We ran r2SCAN+rVV10 on CuKSe4 in P2_12_12_1, #19 and found that its net moment is 0.00 μB/atom. We ran r2SCAN on CuGa3Hf2 (20-1) in Cm, #8 and found that its surface energy is 1.66 J/m2.